* BaLuLiTe3 [#11]: HSE06 calculated bandgap energy 1.6 eV
* Pb2Mg2SSe3 [#99]: GLLB-SC calculated bandgap energy 2.0 eV